{"formula": "Zn(C2H5)2 on Mo(110)", "xc": "rev-vdW-DF2", "remark": "some starts fell apart, so it may be short-lived", "zero-point energy change on adsorption [eV]": -0.05, "net Bader charge on the adsorbate [e]": -0.42, "work function change on adsorption (one adsorbate per 1.12 nm²) [eV]": -0.39, "highest harmonic wavenumber of the adsorbate [cm-1]": 2995}
{"formula": "SiH3N(CH3)2 on Ni/Si-terminated NiSi(111)", "xc": "rev-vdW-DF2", "remark": "some starts fell apart, so it may be short-lived", "zero-point energy change on adsorption [eV]": 0.07, "net Bader charge on the adsorbate [e]": -0.05, "work function change on adsorption (one adsorbate per 1.16 nm²) [eV]": -1.16, "highest harmonic wavenumber of the adsorbate [cm-1]": 3015}
{"formula": "SiF3N(CH3)2 on a C54 TiSi2(131) surface terminated by both Si and Ti atoms (indexed with a < b < c)", "xc": "rev-vdW-DF2", "zero-point energy change on adsorption [eV]": 0.03, "net Bader charge on the adsorbate [e]": -0.10, "work function change on adsorption (one adsorbate per 1.11 nm²) [eV]": -0.51, "highest harmonic wavenumber of the adsorbate [cm-1]": 3031}
{"formula": "CH3N(CH3)CH2C(CH3)O on Ni(111)", "xc": "rev-vdW-DF2", "zero-point energy change on adsorption [eV]": 0.04, "net Bader charge on the adsorbate [e]": -0.48, "work function change on adsorption (one adsorbate per 0.85 nm²) [eV]": -1.43, "highest harmonic wavenumber of the adsorbate [cm-1]": 3043}
{"formula": "HN(CH3)2 on N/Ti-terminated TiN(100)", "xc": "rev-vdW-DF2", "zero-point energy change on adsorption [eV]": 0.07, "net Bader charge on the adsorbate [e]": 0.00, "work function change on adsorption (one adsorbate per 1.07 nm²) [eV]": -0.56, "highest harmonic wavenumber of the adsorbate [cm-1]": 3334}
{"formula": "CoH(PF3)4 on Al/Co-terminated CoAl(110)", "xc": "rev-vdW-DF2", "zero-point energy change on adsorption [eV]": 0, "net Bader charge on the adsorbate [e]": -0.16, "work function change on adsorption (one adsorbate per 1.6 nm²) [eV]": -0.06, "highest harmonic wavenumber of the adsorbate [cm-1]": 1863}
{"formula": "CH3CH(CH3)NCCH2 adspecies on the Si termination of CoSi2(111)", "xc": "rev-vdW-DF2", "zero-point energy change on adsorption [eV]": 0.08, "net Bader charge on the adsorbate [e]": -1.14, "work function change on adsorption (one adsorbate per 1.12 nm²) [eV]": -0.96, "highest harmonic wavenumber of the adsorbate [cm-1]": 3026}
{"formula": "Mo(CO)6 adsorbed on Si-terminated tetragonal MoSi2(112)", "xc": "rev-vdW-DF2", "remark": "some starts fell apart, so it may be short-lived", "zero-point energy change on adsorption [eV]": 0, "net Bader charge on the adsorbate [e]": -2.13, "work function change on adsorption (one adsorbate per 1.65 nm²) [eV]": 0.33, "highest harmonic wavenumber of the adsorbate [cm-1]": 2052}
{"formula": "cyclo[CH2CH2CH2CH2CHCH]* on Ru(10-11)", "xc": "rev-vdW-DF2", "zero-point energy change on adsorption [eV]": -0.08, "net Bader charge on the adsorbate [e]": -0.29, "work function change on adsorption (one adsorbate per 0.93 nm²) [eV]": -0.90, "highest harmonic wavenumber of the adsorbate [cm-1]": 2975}
{"formula": "CH3_ad on N-term. ε-TaN(10-11)", "xc": "rev-vdW-DF2", "zero-point energy change on adsorption [eV]": 0.11, "net Bader charge on the adsorbate [e]": -0.50, "work function change on adsorption (one adsorbate per 1.12 nm²) [eV]": 0.12, "highest harmonic wavenumber of the adsorbate [cm-1]": 2992}
{"formula": "SiI3N(C(CH3)(NCH3))(CH3)/δ-Ni2Si(100) (Ni-terminated, cell axes b < a < c)", "xc": "rev-vdW-DF2", "remark": "a lower, chelated state may have been missed; some starts fell apart, so it may be short-lived", "zero-point energy change on adsorption [eV]": 0.02, "net Bader charge on the adsorbate [e]": 0.07, "work function change on adsorption (one adsorbate per 1.57 nm²) [eV]": -0.99, "highest harmonic wavenumber of the adsorbate [cm-1]": 3047}
{"formula": "BH2Cl on Rh(111)", "xc": "rev-vdW-DF2", "remark": "some starts fell apart, so it may be short-lived", "zero-point energy change on adsorption [eV]": -0.03, "net Bader charge on the adsorbate [e]": -0.09, "work function change on adsorption (one adsorbate per 1.01 nm²) [eV]": -0.17, "highest harmonic wavenumber of the adsorbate [cm-1]": 1694}
{"formula": "CH2F2 on Ir(211)", "xc": "rev-vdW-DF2", "zero-point energy change on adsorption [eV]": 0.02, "net Bader charge on the adsorbate [e]": -0.04, "work function change on adsorption (one adsorbate per 1.09 nm²) [eV]": -0.28, "highest harmonic wavenumber of the adsorbate [cm-1]": 3025}
{"formula": "Al(CH3)3 adsorbed on Al-terminated Al3Ta(110)", "xc": "rev-vdW-DF2", "remark": "some starts fell apart, so it may be short-lived", "zero-point energy change on adsorption [eV]": 0.04, "net Bader charge on the adsorbate [e]": -0.85, "work function change on adsorption (one adsorbate per 1.4 nm²) [eV]": -0.19, "highest harmonic wavenumber of the adsorbate [cm-1]": 2992}
{"formula": "AlCl2I adspecies on the Al termination of Al3Ti(110)", "xc": "rev-vdW-DF2", "zero-point energy change on adsorption [eV]": 0.01, "net Bader charge on the adsorbate [e]": -1.23, "work function change on adsorption (one adsorbate per 1.4 nm²) [eV]": 0.53, "highest harmonic wavenumber of the adsorbate [cm-1]": 309}
{"formula": "TiBr4 adsorbed on Al-terminated γ-TiAl(110)", "xc": "rev-vdW-DF2", "zero-point energy change on adsorption [eV]": 0.01, "net Bader charge on the adsorbate [e]": -1.62, "work function change on adsorption (one adsorbate per 1.37 nm²) [eV]": 0.40, "highest harmonic wavenumber of the adsorbate [cm-1]": 239}
{"formula": "HI on Cu(111)", "xc": "rev-vdW-DF2", "zero-point energy change on adsorption [eV]": 0.02, "net Bader charge on the adsorbate [e]": 0.09, "work function change on adsorption (one adsorbate per 0.9 nm²) [eV]": -0.60, "highest harmonic wavenumber of the adsorbate [cm-1]": 2074}
{"formula": "AlCl2I adsorbed on the Al-terminated θ-CuAl2(001) surface", "xc": "rev-vdW-DF2", "zero-point energy change on adsorption [eV]": 0.01, "net Bader charge on the adsorbate [e]": -1.21, "work function change on adsorption (one adsorbate per 1.46 nm²) [eV]": 0.66, "highest harmonic wavenumber of the adsorbate [cm-1]": 500}
{"formula": "NiI2 adspecies on the Si termination of NiSi2(111)", "xc": "rev-vdW-DF2", "zero-point energy change on adsorption [eV]": 0.02, "net Bader charge on the adsorbate [e]": -0.59, "work function change on adsorption (one adsorbate per 1.15 nm²) [eV]": 0.15, "highest harmonic wavenumber of the adsorbate [cm-1]": 206}